acetylacetone (enol) adsorbed on bare Ge(111), with adatoms and rest atoms (2×2), coverage 0.60 per nm², intact | HSE06-D3//r2SCAN+rVV10 (remark: the same calculation in r2SCAN+rVV10 missed its lab check) | adsorption energy (negative if bound): -0.79 eV
amorphous In-Ga-Zn oxide (In:Ga:Zn = 1:3:2), O atom (of a hydroxyl; neighbours Zn at 1.95 Å (which has 5 O), In at 2.10 Å (6 O); H at 0.983 Å; 0.98 Å from the defect) at interstitial H (charge +1; as a hydroxyl; nearest metals Zn at 2.3 Å, In at 2.6 Å, Ga at 2.8 Å, Zn at 2.9 Å and Ga at 2.9 Å), 1 eV broadening, energy scale calibrated to ZnO's measured peak | LAK with a full core hole on r2SCAN geometries (remark: such values missed their lab check; a learned potential made the glass; includes a lasting rearrangement of the glass) | photon energy at which the O K-edge absorption cross section first reaches 0.25 Mb: 533.54 eV | O K-edge XAS centroid (528–548 eV): 539.40 eV | O K-edge XAS peak position (only peak): 538.9 eV
wurtzite AlN (P63mc), Y on Al's site next to interstitial N, charge +1, spin 1, about C1 symmetry, nucleus: Al with 4 N at 1.84 to 1.88 Å, 2.75 Å from the atom with the most spin | r2SCAN on HSE06 geometries (remark: the isotropic part lacks core polarization) | ²⁷Al isotropic hyperfine coupling constant: 29.7 MHz | ²⁷Al dipolar hyperfine coupling b (A_∥ = a_iso + 2b): 5.07 MHz
BCl3 adsorbed on bare zinc-blende ZnS(110), coverage 0.82 per nm², intact | r2SCAN+rVV10 | surface deformation energy: 0.49 eV | distortion energy of the adsorbate, E_dist,ads: 1.56 eV | interaction energy of the deformed adsorbate and surface: -2.99 eV | dispersion component of the adsorption energy from the nonlocal correlation functional: -0.36 eV | ΔZPE of adsorption: 0.01 eV | maximum harmonic frequency of the adsorbate: 759 cm⁻¹
gaseous Ge(OH)4 | ωB97X-D3(BJ) | dipole moment: 0.02 D
polar orthorhombic (Pca21) HfO2 with Mg on 3.12% of the cation sites and W on 3.12% of the cation sites, stress-free, one quasi-random Hf30MgWO64 cell, uniform polarization reversal with oxygen crossing the cation planes, through Pbcm | DFT (PBEsol) (remark: the same calculation in r2SCAN+rVV10 missed its lab check; real films switch at far lower fields) | forward intrinsic coercive field (maximum-slope estimate from the switching path): 19.2 MV/cm | backward intrinsic coercive field (maximum-slope estimate from the switching path): 20.4 MV/cm
HfH(NH2)Cl2 adsorbed on the Hf/N-terminated HfN(100) surface | RPBE//rev-vdW-DF2 (remark: the same calculation in rev-vdW-DF2 missed its lab check) | formation energy relative to Hf(s), HCl(g), NH3(g) and H2(g): -5.83 eV
gas-phase ligand exchange ScCp2Cl + Si2H6 → ScHCp2 + SiH3SiH2Cl | PW6B95-D3(BJ)//ωB97X-D3(BJ) (remark: not checked against measurements) | 298 K reaction enthalpy: 133.8 kJ mol⁻¹
hydroxylated (0001) surface of α-Al2O3 with a bridging OH density of 15.3 nm⁻², Cl atom (in Cl4W; bonded to W; accepting 2 H bonds from O; one of 4 alike) of the adsorbed product of the step O-H* + WCl5 → O-WCl4* + HCl, coverage 0.73 per nm² | r2SCAN ΔSCF on r2SCAN+rVV10 geometries (remark: its lab check passed, but had no case like this; the product may have lower forms) | Cl 2p3/2 binding energy (referenced to the vacuum level of the adsorbate-free surface, calibrated to one measured line): 203.31 eV
aqueous cleavage of the Si-O bond of Si(OSi(OH)3)F2-OSi(OH)3 (a cluster model of SiO2) by HF2⁻, 3 further explicit waters, etchant at 1 mol/L, associative path | ωB97M-V/SMD//B3LYP-D4 (remark: this method missed its lab check) | ΔG‡ at 25 °C (maximum rise in G from the reactants or any prior minimum): 27.2 kJ mol⁻¹ | log10(k_Eyring/s⁻¹) per bond at 25 °C with 1 mol/L etchant: 8.0 | log_10 of the per-bond second-order Eyring rate constant (M⁻¹ s⁻¹) at 25 °C in the dilute limit: 9.6
cubic molybdenum (Im-3m, no. 229), complex of substitutional Ru_Mo with off-centre F_Mo, 108-site supercell, 3.30 Å apart, on lattice sites 3.15 Å apart, sharing 2 host neighbours, F beside 5 Mo | PBEsol on rescaled r2SCAN geometries (remark: the same calculation in r2SCAN missed its lab check on indium's pairs in Cu and Ag; may include binding to the vacancy beside F) | E_bind (> 0 attractive, < 0 repulsive): 0.261 eV
reaction SiI* → I* + Si* on Si/Ti-terminated C54-TiSi2(131) (axes a < b < c) | harmonic transition-state theory on optB88-vdW//rev-vdW-DF2 (remark: the same calculation in rev-vdW-DF2 missed its lab check on barriers; no saddle was found on the path) | log10(k_1/s⁻¹), forward step, T = 200 °C: 12.9 | log10(k_1/s⁻¹), forward step, T = 300 °C: 13.0 | log10(k_1/s⁻¹), forward step, T = 400 °C: 13.1 | log10 k_b (s⁻¹ per site, unit coverages) at 300 °C: 8.1
amorphous HfO2 on monolayer WS2, O atom (bonded to 1 O at 1.44 Å and 1 Hf at 2.02 Å with an angle of 107°; 0.0 Å from the defect's centre; 2.5 Å into the amorphous HfO2 from the interface) at an O dangling bond (backed by one Hf) (charge +1; 2.5 Å into the amorphous HfO2 from the interface) in a stack | HSE06 ΔSCF on HSE06+D3(BJ) geometries (remark: atoms' shifts narrowly missed their lab check; one small model of the interface; atoms move off their sites) | change in the same atom's O 1s binding energy on introducing the defect: 1.78 eV
amorphous indium-zinc oxide (1:2 In:Zn), O atom (of those within 4 Å) whose 1s level changes most at an O vacancy (charge +2) | r2SCAN ΔSCF (remark: not checked against measurements; a learned potential made the glass; without the cell's charged background, about 0.2 eV higher per unit of positive charge; some sites aren't minima in HSE06; some sites include a lasting rearrangement of the glass) | mean shift in O 1s core-electron binding energy (ΔCEBE) across the 5 sites whose first coordination shell is 4 Zn, measured from the O average in the defect-free film: 0.54 eV
rhombohedral indium gallium zinc oxide (R3m, no. 160), substitutional W on the In site, ordered model, charge +2, 1 unpaired electron, no free-carrier scattering, 1e20 defects/cm³ | r2SCAN + T-matrix and Boltzmann transport (remark: this method missed its lab check on dopants that give free carriers; the defect's scattering is probably a little low; leaves out scattering by the defect's spin or reorientation; the change in the bonds probably reaches beyond the atoms calculated; the real, disordered material conducts heat much less well) | mode-averaged phonon-defect scattering rate at ν = 0.5 THz: 0.056 ns⁻¹ | mode-averaged phonon-defect scattering rate at ν = 1 THz: 1.0 ns⁻¹ | mode-averaged phonon-defect scattering rate at ν = 1.5 THz: 9.2 ns⁻¹ | mode-averaged phonon-defect scattering rate at ν = 2 THz: 93 ns⁻¹ | mode-averaged phonon-defect scattering rate at ν = 3 THz: 68 ns⁻¹ | mode-averaged phonon-defect scattering rate at ν = 4 THz: 100 ns⁻¹
4-atom Mg cluster on Ru(0001) covered by a full monolayer of H in fcc hollow sites, unreacted with the surface | DFT (PBEsol) (remark: the same calculation in r2SCAN+rVV10 missed its lab check) | energy of the heaped or upright form relative to the flat-lying form: 1.06 eV
zircon (ZrSiO4), complex formed by substitutional Y on the Zr site and substitutional N on the O site, charge 0, spin 1, about Cs symmetry, nucleus: O with 1 Si at 1.60 Å and 2 Zr at 2.14 to 2.28 Å, 2.7 Å from the atom with the most spin, mean of 2 alike | hybrid DFT (HSE06) | ¹⁷O Fermi contact term: -1.92 MHz | electron–nuclear dipolar coupling constant T for ¹⁷O (A∥ = A_iso + 2T): -2.92 MHz | Voronoi spin population of the atom: 0.031 electrons | spin-up minus spin-down s occupation in the atom's PAW sphere: 0.001 electrons | site-projected net spin of p character (PAW sphere): 0.028 electrons
amorphous indium-zinc oxide (5:1 In:Zn), O atom (neighbours In at 2.06 Å (which has 6 O), In at 2.07 Å (5 O), In at 2.13 Å (5 O)), defect-free, quenched sample 6, 1 eV broadening, energy scale calibrated to ZnO's measured peak | LAK with a full core hole on r2SCAN geometries (remark: such values missed their lab check; a learned potential made the glass) | photon energy at which the O K-edge absorption cross section first reaches 0.25 Mb: 531.36 eV | O K-edge XAS centroid (528–548 eV): 538.24 eV | O K-edge XANES peak energy (peak 1 of 3): 533.5 eV | energy of the 2nd of 3 maxima in the oxygen K-edge X-ray absorption spectrum: 536.9 eV | O K-edge photoabsorption peak location (no. 3 of 3): 539.5 eV
HfS2 (P-3m1) with 4.17% of the Hf sites occupied by Re (6.2×10²⁰ cm⁻³), bulk layered crystal, periodic array of neutral dopants, at the undoped r2SCAN+rVV10 lattice, no spin-orbit coupling | TASK on r2SCAN+rVV10 geometries (remark: not checked against measurements; other states lie between the host-like edges) | calculated bandgap shift upon doping, measured between the host-like band edges: -0.042 eV
a-HfO2 on a-In3GaZn2O8, O vacancy (charge +2; 0.4 Å into the amorphous HfO2 from the interface; nearest its centre are Zn at 2.0 Å, O at 2.3 Å and In at 2.3 Å) in a stack | PBEsol on HSE06 geometries (remark: atoms' shifts narrowly missed their lab check; one small model of the interface; includes a wider rearrangement of the stack; atoms move off their sites) | defect-induced initial-state ΔE_B(O 1s) for one atom at a distance of 3.5 Å from the defect center: -0.11 eV | defect-induced initial-state ΔE_B(Hf 4f) for one atom at a distance of 3.5 Å from the defect center: 0.47 eV | defect-induced initial-state ΔE_B(Hf 4f) for one atom at a distance of 3.7 Å from the defect center: 0.68 eV | defect-induced initial-state ΔE_B(O 1s) for one atom at a distance of 3.8 Å from the defect center: 0.50 eV | defect-induced initial-state ΔE_B(Zn 2p) for one atom at a distance of 3.8 Å from the defect center: -0.10 eV
the transition state of the gas-phase protolysis Rh(NH2)2Cl + NH3 → Rh(NH2)3 + HCl, singlet path | ωB97X-D3(BJ) | r(Rh–Cl) for the bond being broken: 3.77 angstrom | Mayer bond order of the breaking Rh–Cl bond: 0.07 | r(H–N) for the bond being broken: 1.18 angstrom | Mayer bond order of the breaking H–N bond: 0.59 | length of the forming Rh–N bond: 1.99 angstrom | Rh–N Mayer bond order (forming bond): 0.74
the gas-phase protolysis Ti(NH2)2Cl2 + NH3 → Ti(NH2)3Cl + HCl | PBE0-D3(BJ)//ωB97X-D3(BJ) (remark: the same calculation in ωB97M-V missed its lab check on activation energies; the saddle lies below the separated products) | singlet TS enthalpy relative to isolated reactants (T = 298 K): 47.1 kJ mol⁻¹
ligand redistribution MoCl5(g) + Al(C2H5)3(g) → Mo(C2H5)Cl4(g) + Al(C2H5)2Cl(g) | r2SCAN-D4//ωB97X-D3(BJ) (remark: not checked against measurements) | 298 K reaction enthalpy: -105.6 kJ mol⁻¹
gaseous NbO(OH)3, name: trihydroxooxoniobium | G0W0@ωB97X-D3(BJ)//ωB97X-D3(BJ) (remark: not checked against measurements) | ionization energy of occupied level 1, counted from the highest, degenerate levels grouped: 11.9 eV | ionization energy of occupied level 2, counted from the highest, degenerate levels grouped: 12.2 eV | ionization energy of occupied level 3, counted from the highest, degenerate levels grouped: 13.6 eV | ionization energy of occupied level 4, counted from the highest, degenerate levels grouped: 17.2 eV | ionization energy of occupied level 5, counted from the highest, degenerate levels grouped: 26.7 eV | ionization energy of occupied level 6, counted from the highest, degenerate levels grouped: 30.7 eV
hydroxylated β-Ga2O3(010), with 5.8 terminal OH and 5.8 bridging OH per nm², band of the antisymmetric Ga-O stretch of OH bonded to two Ga (mixed with the Ga-O stretch of OH bonded to Ga; 8 modes per cell), 1.4 nm² cell | DFT (PBEsol) | average length of the stretching bonds: 1.889 angstrom
Ga3AlP4 (P-43m), Cd on Ga's site, an ordered alloy, with the pure elements as reservoirs | rev-vdW-DF2 with HSE06 band edges (remark: not checked against measurements) | defect formation enthalpy with the Fermi energy at midgap: 1.07 eV | most stable charge state with the Fermi level at midgap: -1 e
TaSi2 (P6222), Sb migration by the vacancy mechanism, on Si's site, paired with a vacancy of Si | RPBE on r2SCAN geometries (remark: the same calculation in r2SCAN missed its lab check) | activation energy for diffusion with a frozen-in vacancy concentration: 0.51 eV
diamond(100)-(2×1), with one F on each dimer atom, etch step (*C)2(*CF)CF + HF(g) → (*C)2CF2 + *CHF (HF breaking the C-C dimer bond), 1.01 nm² cell | HSE06-D3(BJ)//r2SCAN+rVV10 (remark: its k-points omit Γ, so the gap may be too wide) | calculated band gap of the thin slab before the reaction step, including surface states: 4.50 eV | position of the slab's highest filled level prior to reaction, with the vacuum level set to zero: -9.37 eV | energy of the lowest unoccupied state of the initial slab, referenced to vacuum: -4.86 eV | calculated band gap of the thin slab at the transition state, including surface states: 4.10 eV | calculated energy gap E_g of the thin slab with its surface states after reaction, before product desorption: 4.50 eV
Ir(CH2CHCH2)* scission to Ir(CH2CHCH)* + H* on Si-terminated IrSi (011) (axis convention b < a < c) precovered by 2.5 Cl nm⁻², 1.57 nm² cell | r2SCAN+rVV10//rev-vdW-DF2 (remark: the same calculation in rev-vdW-DF2 missed its lab check on clean surfaces' barriers; the barrier may be too low, as DFT didn't follow the whole path) | activation energy from the adsorbed reactant: 2.10 eV | transition-state energy relative to the separately adsorbed products: 1.70 eV | coverage-induced shift of the transition-state energy from its clean-surface value, both relative to the gas phase: 0.41 eV
diffusion of the Si vacancy along the coincidence interface of B20 CoSi(001) with N-terminated TiN(111), matched at 6:15 surface cells, rotated by 0°, TiN strained by 1.5% and -2.4% | DFT (r2SCAN) (remark: this method missed its lab check; an idealized interface; the host has moments that may be an artifact; not relaxed in its magnetic state; r2SCAN probably overstates its magnetism; the interface was relaxed in a higher electronic state) | ΔE_seg (reference: same defect in bulk CoSi, negative = segregation favored): -1.14 eV
Si(110), with one H on each top Si atom, then modified (added H: 6.4 per nm²), recoil ejection of H from the surface, kick along the outward normal to the H atom, which has 1 H-Si bond to the surface and is outermost, 1.25 nm² cell at 0 K | HSE06 on r2SCAN geometries (remark: the same calculation in r2SCAN missed its lab check on differences between elements' cohesive energies) | unrelaxed removal energy of neutral H (all atoms fixed): 3.81 eV
ordered Hf0.5Zr0.5O2 (Cmmm, no. 65), substitutional Pt on the Hf site, with the pure elements as reservoirs | hybrid DFT (HSE06) (remark: a hybrid suits this metal reservoir poorly; not checked against measurements) | defect formation enthalpy with the Fermi energy at midgap: 9.77 eV | most stable charge state with the Fermi level at midgap: 0.00 e | E_f(q = +2, E_F = E_VBM): 8.62 eV | E_f(q = +1, E_F = E_VBM): 8.94 eV | E_f(q = 0, E_F = E_VBM): 9.77 eV | E_f(q = -1, E_F = E_VBM): 13.07 eV